Q: What does r2SCAN give for a Be<sub>26</sub>O<sub>27</sub>Zn(110) slab (space group F-43m)?
A: The VBM depth below vacuum is 7.28 eV.

Q: What does r2SCAN give for ErGa<sub>4</sub>In<sub>2</sub> (space group Cmmm) (remark: 4f moments left out)?
A: The magnetic moment per atom is 0.00 μB/atom.

Q: What does Boltzmann equation in r2SCAN give for GeO<sub>8</sub>Pd<sub>3</sub> (space group R-3m) (temperature: 300)?
A: The Tr(κ<sub>L</sub>)/3 (r2SCAN, T = 300 K) is 54.0 W/(m·K), the 300 K lattice thermal conductivity (LTC) in the lowest-κ direction from r2SCAN Boltzmann transport calculations is 53.23 W/(m·K), the max-to-min anisotropy ratio of the phonon thermal conductivity at 300 K from r²SCAN BTE calculations is 1.04, the average phonon linewidth-to-frequency ratio at 300 K from the Boltzmann transport equation with r2SCAN is 0.40 % and the relative coherence contribution to the lattice thermal conductivity at 300 K (BTE, r2SCAN) is 0.00 %.

Q: What does r2SCAN+rVV10 give for GeS<sub>3</sub>Si (space group P2<sub>1</sub>/c)?
A: The density ρ is 2.83 g/cm³, the E<sub>compound</sub> − E<sub>competing</sub> phases is 26 meV per atom and the cohesive energy E<sub>c</sub> is 4.15 eV per atom.

Task: estimate the r2SCAN+rVV10 result for BF<sub>6</sub>H<sub>2</sub>P (space group P1).
Answer: density ρ 2.37 g/cm³, E<sub>compound</sub> − E<sub>competing</sub> phases 33 meV per atom and cohesive energy E<sub>c</sub> 4.23 eV per atom

Task: estimate the r2SCAN result for Al<sub>6</sub>Be<sub>5</sub>O<sub>14</sub> (space group P2<sub>1</sub>).
Answer: density ρ 3.48 g/cm³, E<sub>compound</sub> − E<sub>competing</sub> phases 151 meV per atom and cohesive energy E<sub>c</sub> 6.25 eV per atom

Q: What does HSE06 give for Bi<sub>2</sub>Te<sub>3</sub>·4H<sub>2</sub>O (space group Cm)?
A: The computed band gap is 1.47 eV.

Task: estimate the r2SCAN+U result for VO (space group Cmcm).
Answer: computed band gap 2.42 eV

Task: estimate the r2SCAN's bands fitted to HSE06's (with spin-orbit coupling) result for Ag<sub>2</sub>CdSiTe<sub>4</sub> (space group I-4) (temperature: 600, bands: hse06, carriers: holes, doping: 19).
Answer: HSE06 band gap of the underlying bands, including spin–orbit coupling 1.22 eV

Task: estimate the r2SCAN's bands fitted to HSE06's (with spin-orbit coupling) result for AcP (space group Fm-3m) (temperature: 300, bands: hse06, carriers: electrons, doping: 19).
Answer: HSE06 band gap of the underlying bands, including spin–orbit coupling 0.48 eV

Task: estimate the r2SCAN result for barium metasilicate (BaSiO<sub>3</sub>) (space group C2/c).
Answer: magnetic moment per atom 0.00 μB/atom

Task: estimate the r2SCAN+rVV10 result for a Cd<sub>2</sub>CsLaS<sub>2</sub>Te<sub>2</sub>(0001) slab (space group R-3m) (remark: may be polar).
Answer: specific surface energy 0.88 J/m2

Q: What does r2SCAN give for Fe<sub>2</sub>Ir<sub>3</sub>Sn (space group Cmmm)?
A: The K<sub>0</sub> is 235 GPa.

Task: estimate the PBEsol result for K<sub>3</sub>Mn<sub>2</sub>O<sub>8</sub> (space group R-3m) (remark: the magnetic order is undecided).
Answer: magnetic moment per atom 0.08 μB/atom

Q: What does r2SCAN give for AlFe<sub>2</sub>V (space group F-43m)?
A: The density ρ is 6.13 g/cm³, the E<sub>compound</sub> − E<sub>competing</sub> phases is 134 meV per atom, the cohesive energy E<sub>c</sub> is 4.53 eV per atom and the total DOS at the Fermi energy is 0.77 per eV per atom.

Task: estimate the r2SCAN+U result for Cr<sub>2</sub>Li<sub>5</sub>O<sub>12</sub>V<sub>5</sub> (space group P1).
Answer: shear elastic modulus 105 GPa and Young's modulus 256 GPa